Calculated properties

- GaCo<sub>3</sub>Mg<sub>2</sub> [R-3m]: SevenNet-l3i5 (machine-learned potential) shear modulus (Hill average) 40.18 GPa, Young's modulus (Hill average) 106.8 GPa, elastic constant C11 164.7 GPa, elastic constant C12 77.25 GPa, elastic constant C13 72.75 GPa, elastic constant C33 163.3 GPa